| formula | space group | case | method | remark | result |
|---|---|---|---|---|---|
| Ni2Pd3Pt | P4/mmm | - | r²SCAN | - | highest magnetic moment on any atom 1.03 Bohr magnetons; saturation magnetisation μ_0M_s 0.45 T; abs(P(E_F)) 66 %; lowest energy among non-FM spin configurations, referenced to FM 7 meV per magnetic atom |
| TiGe6NbMoF24 | P1, triclinic | - | r2SCAN+U+rVV10 | the magnetic order is undecided | net magnetization 0.1 μ_B/atom |
| Mg3HgB6O13 | Cmm2, orthorhombic | - | HSE06 | - | theoretical electronic band gap 4.1 eV |
| Au2InGaAlSn | P-4m2, tetragonal | - | r²SCAN | - | modulus of elasticity in shear 26 GPa; tensile modulus 71 GPa |
| KBa5Po(BO3)3 | I4/mcm, tetragonal | H_{i} defect | the study of a defect in DD-RSH-CAM (with r2SCAN's lattice and size correction) | - | DD-RSH-CAM donor transition level below the conduction band minimum 2.10 eV; DD-RSH-CAM acceptor transition level of the defect relative to the valence band maximum 0.53 eV; distance of the deepest charge transition level from the closer band edge, calculated with DD-RSH-CAM 0.53 eV; DD-RSH-CAM defect formation energy of the +1 hydrogen interstitial at the valence band edge (relative to gaseous H2) 0.75 eV |
| Cu2ReO5 | C2/m | - | r²SCAN | the magnetic order is undecided | net magnetization 0.1 μ_B/atom |
| TaNbSi | P4/mbm | (112) surface | r²SCAN | - | molecular CH4 adsorption energy (DFT, r2SCAN) -0.31 eV |
| beryllium aluminum oxide | Fd-3m, cubic | v_{O}^0 defect, O-rich conditions | GGA-PBEsol | - | E_f 6.9 eV |